DFT results

| Compound | Space group | System | Functional | V/N [Å3/atom] |
|---|---|---|---|---|
| AsTaO4 | Cmmm | at 4.5 GPa | PET-OMAD-S+D3(BJ) (machine-learned potential) | 11.6 |